Simulation summary

Compound; Space group; Case; Method; Remark; Result
ordered Hf0.5Zr0.5O2; P-1; Cr interstitial defect (Cr_i), chemically ordered alloy; r2SCAN with HSE06 band edges; "a lower state may be missing; less sure for a partly filled d or f shell; an unsure finite-size correction; the host's gap may be too narrow"; "charge-state transition level (4+/3+) referenced to the VBM 0.96 eV; charge-state transition level (4+/3+) under the CBM 4.42 eV; charge-state transition level (3+/2+) referenced to the VBM 2.34 eV; charge-state transition level (3+/2+) under the CBM 3.04 eV"
cubic ordered In0.75Al0.25As; P-43m; Li on the In site (Li_In), chemically ordered alloy; r2SCAN+rVV10 with HSE06 band edges; spin-orbit coupling matters here, and is left out; "charge-state transition level (-/2-) referenced to the VBM 0.31 eV; charge-state transition level (-/2-) under the CBM 0.72 eV"
m-ZrO2; -; Mo interstitial defect (Mo_i); r2SCAN with HSE06 band edges; "a lower state may be missing; less sure for a partly filled d or f shell; a charge may not be stable; the host's gap may be too narrow"; "charge-state transition level (0/-) referenced to the VBM 4.70 eV; charge-state transition level (0/-) under the CBM 0.51 eV; charge-state transition level (-/2-) referenced to the VBM 4.93 eV; charge-state transition level (-/2-) under the CBM 0.28 eV"
oxygen interstitial (O_i) in a-In-Ga-Zn-O with In:Ga:Zn = 2:1:2; -; at a site where it rests at charge 0 as a peroxide ion, with O bonded to Ga at 1.97 Å, In at 2.24 Å, and O bonded to Zn at 1.98 Å, Zn at 2.00 Å, Zn at 2.43 Å; HSE06 hybrid DFT; "a learned potential made the glass; not checked against measurements, and a related check on crystals missed; one site in one model; a lower form exists; includes a lasting rearrangement of the glass"; charge-state transition level (0/2-) referenced to the VBM 1.41 eV